Calculated properties

Crystal; Space group; Method; Electrical resistivity along the a axis at room temperature [μΩ·cm]; ρ (I ∥ c) at room temperature [μΩ·cm]
Co4Ga; I4/m; PBEsol; 7.5; 7.7